First-principles data

r2SCAN gives monoclinic Ba3Cu2Si4 (space group C2/m) a formation energy of -0.42 eV per atom.
r2SCAN gives tetragonal NaAlSi (space group P4/nmm) a formation energy of -0.15 eV per atom.
r2SCAN predicts that orthorhombic La4PtSi3 (space group Pmm2) has a formation energy of -0.89 eV per atom.
r2SCAN+rVV10 predicts that rhombohedral Y8Sb3Te4S (space group R-3m) has a formation energy of -1.60 eV per atom.
r2SCAN gives rhombohedral Mg4AuZn3 (space group R-3m) a formation energy of -0.22 eV per atom.
r2SCAN gives triclinic bismuth magnesium titanate (Bi2MgTiO6) (space group P1) a formation energy of -2.24 eV per atom.
r2SCAN gives Zr3Ni2AuAl3 (space group P-62m) a formation energy of -0.64 eV per atom.
r2SCAN predicts that FrZn2HP2O8 (space group Cmce) has a formation energy of -2.14 eV per atom.
r2SCAN gives rhombohedral Ni3AuAs8 (space group R-3) a formation energy of -0.20 eV per atom.
r2SCAN gives trigonal Tm2O2(CN2) (space group P-3m1) a formation energy of -2.48 eV per atom.
r2SCAN predicts that rhombohedral In5Sn (space group R32) has a formation energy of 0.05 eV per atom.
r2SCAN+rVV10 predicts that Ba20As11 (space group P-1) has a formation energy of -1.17 eV per atom.
r2SCAN+rVV10 gives monoclinic C13H12O6 (space group P2_1) a formation energy of -0.35 eV per atom.
r2SCAN predicts that tetragonal PaTc2Al (space group P4/mmm) has a formation energy of -0.42 eV per atom.
r2SCAN predicts that Ca3Zn11 (space group Immm) has a formation energy of -0.27 eV per atom.
r2SCAN+U gives BaV2O5 (space group Pmmn) a formation energy of -2.78 eV per atom.
r2SCAN+U predicts that monoclinic CrB2O4 (space group C2/c) has a formation energy of -2.40 eV per atom.
r2SCAN gives SrPd2F11 (space group I4/mcm) a formation energy of -1.93 eV per atom.
r2SCAN+rVV10 gives cubic PdBi2 (space group Fm-3m) a formation energy of -0.22 eV per atom.
r2SCAN+rVV10 gives monoclinic CsTlCuCl6 (space group C2) a formation energy of -1.21 eV per atom.
r2SCAN gives orthorhombic TaMoPd4 (space group Pmmm) a formation energy of -0.27 eV per atom.
r2SCAN gives MgZrPtGa (space group F-43m) a formation energy of -0.75 eV per atom.
r2SCAN gives rhombohedral KRhO3 (space group R-3) a formation energy of -1.10 eV per atom.
r2SCAN gives monoclinic RuRh3Pt4 (space group C2/m) a formation energy of 0.02 eV per atom.